{"compound": "CaTiTeO6", "space_group": "Pna21", "method": "r2SCAN", "bulk modulus [GPa]": 144}
{"compound": "W17InAs2", "space_group": "#123", "method": "r2SCAN", "density [g/cm³]": 16.48, "energy above competing phases [meV/atom]": 72, "cohesive energy [eV/atom]": 7.16, "states at Fermi level [per eV per atom]": 0.46}
{"compound": "Pr2ThS5", "space_group": "#62", "system": "(001) surface", "method": "the study of adsorption in HSE06+D4 (starting from r²SCAN+rVV10's structures)", "adsorption energy of CO by HSE06+D4 [eV]": -0.50}
{"compound": "B2S3", "space_group": "#8", "method": "vdW-DF3-opt2", "barrier to sliding [meV/Å²]": 1.32, "barrier to sliding, at the harder gap if there are two [meV/Å²]": 1.32}
{"compound": "Li2Mo3Te4", "space_group": "#2", "method": "r2SCAN", "energy of formation [eV/atom]": -0.6}
{"compound": "Be3BN3", "space_group": "P63mc", "method": "r2SCAN", "bulk modulus [GPa]": 254}
{"compound": "Li3IrPd4Cd4In4", "space_group": "#215", "system": "(110) surface", "method": "r2SCAN", "remark": "on the LiIrPd2Cd2In2 side of (110), next to Ir", "barrier to splitting adsorbed CH4 in r2SCAN [eV]": 0.97, "barrier to splitting gaseous CH4 in r2SCAN [eV]": 0.90, "energy of CH4's fragments side by side in r2SCAN [eV]": 0.34, "transition-state energy for splitting CH4 in r2SCAN [eV]": 0.90}
{"compound": "RuTa4N3", "space_group": "P-6m2", "method": "r2SCAN", "remark": "the magnetic order is undecided", "largest atomic moment [μB]": 0.06, "magnetisation [T]": 0.00, "size of the spin polarisation at Fermi level [%]": 0.00, "lead of parallel spins over the best other order [meV per magnetic atom]": 0.0}
{"compound": "Si15BC16", "space_group": "P3m1", "method": "r²SCANh", "density [g/cm³]": 3.21}
{"compound": "TlAgMgCdSe4", "space_group": "#7", "system": "(210) surface", "method": "r2SCAN", "surface energy [J/m2]": 0.3}
{"compound": "Na2HgGeO4", "space_group": "Pmn21", "system": "interstitial H", "method": "the study of a defect in DD-RSH-CAM (with r²SCAN's lattice and size correction)", "formation energy of interstitial H⁺ at the valence-band top, from H2 gas, by DD-RSH-CAM [eV]": -3.44}
{"compound": "Hf6ON2", "space_group": "#162", "method": "r2SCAN", "shear modulus [GPa]": 110, "Young's modulus [GPa]": 277}
{"compound": "Cr2(TeO3)3", "space_group": "#176", "method": "HSE06", "computed least direct gap [eV]": 4.53, "computed band gap with spin-orbit coupling [eV]": 4.34}
{"compound": "Co3Ni2CuTe2", "space_group": "#156", "system": "(0001) surface", "method": "r2SCAN", "surface energy [J/m2]": 0.1}
{"compound": "Mo3Ge2Si4", "space_group": "#129", "method": "r2SCAN", "shear modulus [GPa]": 145, "Young's modulus [GPa]": 347}
{"compound": "Zn(OH)F", "space_group": "#62", "method": "derived from HSE06, and from the study of self-trapping (r²SCAN, with the carrier's self-interaction removed), with any spin-orbit correction", "computed band gap, with any spin-orbit shift, less the depth of the self-trapped hole's level [eV]": 3.09}